Computed values

We ran HSE on HfZn3Ga3 (space group R-3m, #166) and found that its B_0 is 81 GPa.

We ran GGA-PBEsol on the neutral V_Al defect (2-fold site) in BaPd2Al9 (space group P6/mmm, #191) (24-atom host supercell) and found that its average DOS within approximately ±0.4 eV of the Fermi level is 0.274 states/eV per atom.

We ran MACE-MPA-0 (machine-learned potential) on HfTi2C3 (space group I4/mmm, #139) and found that its stiffness matrix element C44 is 171.3 GPa, its VRH Poisson's ratio is 0.189, its isotropic aggregate V_P is 8.053 km s⁻¹, its transverse acoustic velocity v_T in polycrystalline form is 4.989 km s⁻¹ and its Θ_D (elastic) is 733.7 K.

We ran HSE12s on Al2MoO6 (space group P42/mnm) and found that its theoretical VBM–CBM gap is 2.49 eV.

We ran BEEF-vdW on the neutral Mo_Ta defect in TiTaMo2 (space group P4/mmm, #123) (32-atom host supercell) and found that its average DOS within approximately ±0.4 eV of the Fermi level is 1.182 states/eV per atom.

We ran HSE06+D3(BJ) on the Te_S defect (site 5 of 9) in Nb2S9 (space group P-1, #2) (2.78% Te doping) and found that its theoretical widest gap in the density of states around E_F is 1.779 eV and its theoretical HOMO-LUMO energy gap ΔE_HL is 1.779 eV.

We ran r²SCAN+rVV10 on MgZrNi2 (space group Amm2, #38) and found that its theoretical VBM–CBM gap is 0.00 eV.

When a two-dimensional structure of V3Te2 (space group I4/mmm, #139) (N = 2 layers) is calculated with LDA, the work function is 4.12 eV.

We ran BEEF-vdW on the As_Se defect in CaCu2Sb2O4Se2 (space group P-1, #2) (1 in every 8 substituted) (remark: doubtful: it includes the strain energy of another functional's geometry) and found that its substitutional energy is 0.91 eV.

We ran HSE on the Fe4Ir (1 1 0) surface (space group I4/m, #87) (thickness t = 13.7 Å) and found that its theoretical VBM–CBM gap is 0.00 eV.

We ran mBEEF on Ba3Mg3CuAu2 (space group P-62m, #189) and found that its average DOS within approximately ±0.4 eV of the Fermi level is 0.679 states/eV per atom.

When the Pb4SSeTe2 (0 1 0) surface (space group Cm, #8) (thickness t = 11.0 Å) is calculated with GGA-PBEsol, the average nearest-neighbour interatomic distance is 2.853 Å, the z_max − z_min of the slab's atomic positions is 9.157 Å and the shortest interatomic distance is 2.594 Å.

When the (110) surface of CoPtNi3Al3 (space group P4mm) (6.0 Å film) is calculated with r²SCAN, the work function is 4.96 eV.

We ran GGA-PBEsol on the Au5In2 (0 0 1) surface (space group C2/c, #15) (thickness t = 15.0 Å) and found that its average DOS within approximately ±0.2 eV of the Fermi level is 0.338 states/eV per atom.

We ran vdW-DF3-opt2 on the Hf6Zn7 (10-11) surface (space group R-3m, #166) (thickness t = 13.3 Å) and found that its average DOS within approximately ±0.2 eV of the Fermi level is 0.965 states/eV per atom.

When Ni substituting for Sb (5-fold site) in stibnite Sb2S3 (space group Pnma) (1 in 16) is calculated with r²SCAN, the net μ_spin per cell is 1 μ_B and the highest spin magnetic moment among all atomic sites is 0.712 μ_B.

We ran r²SCAN+rVV10 on the neutral Mn_Pt defect (next to 1 Mn and 11 Pt) in MnPt8 (space group I4/mmm, #139) (27-atom host supercell) (remark: doubtful) and found that its net μ_spin per cell is 18.77 μ_B.

We ran r²SCAN on Si substituting for Al in In2CrAlO6 (space group R3) (1 in 4) (remark: doubtful: the moment doesn't fit the electron count, so bands are partly filled on this k-mesh) and found that its theoretical widest gap in the density of states around E_F is 1.620 eV and its theoretical HOMO-LUMO energy gap ΔE_HL is 0.000 eV.

When H2HgNCl (space group Pmma, #51) is calculated with LDA, the V/N is 13.8 Å³ per atom.

When the neutral V_S defect (next to 4 Sc) in Sc5CuS8 (space group F-43m, #216) (28-atom host supercell) is calculated with r²SCAN, the net μ_spin per cell is 0.000 μ_B and the highest spin magnetic moment among all atomic sites is 0.000 μ_B.

When BaCaMo2O8 (space group I-4, #82) is calculated with WC (remark: doubtful: it includes the strain energy of another functional's geometry), the mixing energy relative to BaMoO4 and CaMoO4 in the I41/a structure is 32.35 meV per atom.

When the (10-10) surface of La3Pt2NiIn3 (space group P-62m) (19.7 Å film) is calculated with GGA-PBEsol, the work function is 2.89 eV.

We ran r²SCAN on ScAuIn (space group P-6m2, #187) and found that its enthalpy of formation is -0.65 eV/atom.

We ran GGA-PBEsol on the Sr_Ca defect in double perovskite Ca2CoTeO6 (1 in every 8 substituted) and found that its theoretical HOMO-LUMO energy gap ΔE_HL is 0.173 eV.

We ran HSE on BaSrW2O8 (space group I-4m2, #119) and found that its lattice constant a is 7.889 Å and its c lattice constant is 7.041 Å.

When the neutral Co_Ru defect (next to 4 Co, 2 Ge, 2 Ru and 6 Si) in Ru3Co3Ge2Si4 (space group Amm2, #38) (36-atom host supercell) is calculated with r²SCAN, the average displacement of first-nearest-neighbor atoms away from the defect site is -0.037 Å and the max. displacement of host atoms is 0.063 Å.

When Ni substituting for V in scheelite-type ScVO4 (space group I41/a) (1 in 4) is calculated with SCAN+rVV10 (remark: doubtful: it includes the strain energy of another functional's geometry), the substitutional energy is 9.10 eV.

When In2PbF4 (space group I4/mmm, #139) is calculated with rev-vdW-DF2, the harmonic mean of the directional hole effective masses is 1.897 m0.

When the HfNb2CN2 (1 1 0) surface (space group I4mm, #107) (thickness t = 8.9 Å) is calculated with HSE, the theoretical VBM–CBM gap is 0.00 eV.

We ran r²SCAN on ScTa8 (space group I4/mmm, #139) and found that its V/N is 18.6 Å³ per atom.

We ran GGA-PBEsol on In2Al5GaB2P10 (space group Cm, #8) and found that its mixing energy relative to InGa3BP5 and InAl3BP5 in the R3m structure is 0.430 meV per atom.

When TaPd2 (space group Immm, #71) is calculated with vdW-DF2, the average DOS within approximately ±0.4 eV of the Fermi level is 0.655 states/eV per atom.